## InPS2Te2 (No. 5), -3% biaxial strain in the (001) plane
LDA results
remark: doubtful: the gap is so narrow that the bands may be inverted
hole effective mass (harmonic mean over directions): 0.651 m_e

## RuNiCu (Fmm2)
PET-OMat-S (machine-learned potential) results
remark: without LO-TO splitting
maximum zone-center phonon frequency (no LO-TO splitting): 246 cm⁻¹

## Mo2S3Se (No. 156), +3.6% shear strain between [11-20] and [0001]
PET-OMAD-S+D3(BJ) (machine-learned potential) results
total energy per atom referenced to zero strain: 1.608 meV atom⁻¹
τ: 0.790 GPa

## scandium trifluoride (No. 62), on the lattice of YF3
PBE results
mean nearest-neighbour distance: 2.040 Å
average nearest-neighbor distance at the 8-coordinate Sc site: 2.269 Å